First-principles data

compound & symmetry & functional & result \\
\hline
As₂BrClMg₂S₄ & Cm, #8 & DFT-r2SCAN & mass density 3.286 g cm⁻³; mean nearest-neighbour distance 2.392 Å; a-axis length 12.67 Å; unit-cell parameter b 3.643 Å; lattice constant c 9.677 Å; interaxial angle β in the conventional cell 90.38 degrees \\
CsI₆Li₄Rb & C2/m, #12 & DFT-r2SCAN & mass density 3.801 g cm⁻³; mean nearest-neighbour distance 2.980 Å; a-axis length 7.880 Å; unit-cell parameter b 14.68 Å; lattice constant c 7.878 Å; interaxial angle β in the conventional cell 104.9 degrees \\
Ge₂MgSiY & P3m1, #156 & DFT-r2SCAN & mass density 4.438 g cm⁻³; mean nearest-neighbour distance 2.658 Å; a-axis length 4.336 Å; lattice constant c 6.585 Å; average Si-site bond length (4 nearest neighbors) 2.591 Å \\
SiTa & Pnma, #62 & DFT-r2SCAN & mass density 11.45 g cm⁻³; mean nearest-neighbour distance 2.494 Å; a-axis length 6.403 Å; unit-cell parameter b 3.824 Å; lattice constant c 4.952 Å; average Ta-site bond length (7 nearest neighbors) 2.637 Å \\
BGa₃N₄ & P4̄3m, #215 & DFT-HSE06 & mass density 5.875 g cm⁻³; mean nearest-neighbour distance 1.747 Å; a-axis length 4.273 Å; average bond length from Ga to its 4 closest atoms 1.932 Å; average bond length from B to its 4 closest atoms 1.637 Å \\
AgF₆NaSn₂ & R3, #146 & DFT-HSE06 & mass density 4.920 g cm⁻³; mean nearest-neighbour distance 2.147 Å; a-axis length 6.596 Å; lattice constant c 12.96 Å; average F-site bond length (4 nearest neighbors) 2.464 Å \\
Ge₂LaTiZn & I4̄m2, #119 & DFT-r2SCAN & mass density 6.513 g cm⁻³; mean nearest-neighbour distance 2.717 Å; a-axis length 4.151 Å; lattice constant c 11.76 Å; average Zn-site bond length (8 nearest neighbors) 2.759 Å \\
SnAs2Se2Te2 & R3m & rVV10 & mass density 5.774 g cm⁻³; mean nearest-neighbour distance 2.851 Å; a-axis length 4.139 Å; lattice constant c 39.64 Å; d_avg (As site to first-shell neighbours) 2.840 Å \\
AlBaGe₂Ni & F222, #22 & DFT-PBEsol & mass density 6.188 g cm⁻³; mean nearest-neighbour distance 2.664 Å; average bond length from Al to its 4 closest atoms 2.503 Å; average bond length from Ni to its 4 closest atoms 2.503 Å \\
Cu₂In₂S₂Se₃Zn & Cm, #8 & DFT-r2SCAN & mass density 5.264 g cm⁻³; mean nearest-neighbour distance 2.381 Å; a-axis length 20.85 Å; unit-cell parameter b 4.027 Å; lattice constant c 5.645 Å; interaxial angle β in the conventional cell 105.7 degrees \\
HfSr₂Te₄ & Pbam, #55 & DFT-r2SCAN & mass density 5.804 g cm⁻³; mean nearest-neighbour distance 3.008 Å; a-axis length 8.238 Å; unit-cell parameter b 13.50 Å; lattice constant c 4.447 Å; d_avg (Te site to first-shell neighbours) 2.938 Å \\
NaBrCl2 & P63/mmc & DFT-r2SCAN & mass density 2.420 g cm⁻³; mean nearest-neighbour distance 2.509 Å; a-axis length 4.290 Å; lattice constant c 14.96 Å; average Na-site bond length (6 nearest neighbors) 2.813 Å \\
Hf3TaC & Pm-3m & DFT-r2SCAN & mass density 13.34 g cm⁻³; mean nearest-neighbour distance 2.432 Å; a-axis length 4.493 Å; average Hf-site bond length (2 nearest neighbors) 2.246 Å \\
La2NiC2 & I4/mmm & DFT-r2SCAN & mass density 6.373 g cm⁻³; mean nearest-neighbour distance 2.130 Å; a-axis length 3.895 Å; lattice constant c 12.38 Å; d_avg (C site to first-shell neighbours) 1.800 Å \\
AlAsIn₃P₃ & Amm2, #38 & DFT-r2SCAN & mass density 4.481 g cm⁻³; mean nearest-neighbour distance 2.472 Å; a-axis length 4.138 Å; unit-cell parameter b 8.256 Å; lattice constant c 11.70 Å; average Al-site bond length (4 nearest neighbors) 2.442 Å \\
Ge₄PbSeTe₄ & I4/mmm, #139 & DFT-r2SCAN & mass density 6.595 g cm⁻³; mean nearest-neighbour distance 2.936 Å; a-axis length 4.255 Å; lattice constant c 30.24 Å; average Ge-site bond length (6 nearest neighbors) 3.002 Å \\
BaGaSi₂Zn & I4̄m2, #119 & DFT-r2SCAN & mass density 5.196 g cm⁻³; mean nearest-neighbour distance 2.698 Å; a-axis length 4.630 Å; lattice constant c 9.798 Å; average Ga-site bond length (4 nearest neighbors) 2.622 Å \\
CsGaTe₂ & C2, #5 & DFT-r2SCAN & mass density 3.953 g cm⁻³; mean nearest-neighbour distance 2.930 Å; a-axis length 14.00 Å; unit-cell parameter b 8.050 Å; lattice constant c 6.885 Å; interaxial angle β in the conventional cell 97.56 degrees \\
Fe3PbSb2 & P-6m2 & DFT-r2SCAN & mass density 8.670 g cm⁻³; mean nearest-neighbour distance 2.689 Å; a-axis length 5.412 Å; lattice constant c 4.668 Å; average Sb-site bond length (6 nearest neighbors) 2.741 Å \\
MoO₂Pb & C2/m, #12 & rVV10 & mass density 8.500 g cm⁻³; mean nearest-neighbour distance 2.243 Å; a-axis length 5.467 Å; unit-cell parameter b 3.351 Å; lattice constant c 7.328 Å; interaxial angle β in the conventional cell 102.7 degrees \\
Si₆TiV₂ & C222, #21 & DFT-r2SCAN & mass density 4.531 g cm⁻³; mean nearest-neighbour distance 2.489 Å; a-axis length 4.603 Å; unit-cell parameter b 7.936 Å; lattice constant c 6.387 Å; average V-site bond length (10 nearest neighbors) 2.593 Å \\
AlCuNiZn & F4̄3m, #216 & DFT-r2SCAN & mass density 7.349 g cm⁻³; mean nearest-neighbour distance 2.507 Å; a-axis length 5.789 Å; average Ni-site bond length (8 nearest neighbors) 2.507 Å \\
MoSe₃ & Imma, #74 & DFT-PBEsol & mass density 6.260 g cm⁻³; mean nearest-neighbour distance 2.467 Å; a-axis length 7.053 Å; unit-cell parameter b 8.610 Å; lattice constant c 5.816 Å; d_avg (Se site to first-shell neighbours) 2.469 Å \\
MgPb₂SSe₃Sn & Pm, #6 & DFT-r2SCAN & mass density 6.501 g cm⁻³; mean nearest-neighbour distance 2.801 Å; a-axis length 7.230 Å; unit-cell parameter b 4.186 Å; lattice constant c 7.335 Å; interaxial angle β in the conventional cell 108.0 degrees \\